First-principles data

Q: What does BEEF-vdW give for monoclinic BiSbSi2O7 (C2)?
A: The formation energy is -2.12 eV/atom.

Q: What does DFT-HSE06 give for a neutral vacant S site (2-fold site) in monoclinic Tl2Sn2S3 (C2/c) (28 atoms per supercell)?
A: The computed widest gap near the Fermi level is 0.645 eV and the computed gap between filled and empty levels is 0.645 eV.

Task: estimate the r2SCAN+D3(BJ) result for monoclinic SiS2 (C2/c).
Answer: bulk modulus 17 GPa

Task: estimate the SevenNet-l3i5 (machine-learned potential) result for Si incorporated on the Al sublattice in cubic RuFeAl2 (Fm-3m) (sublattice concentration 1/16).
Answer: substitution energy -0.43 eV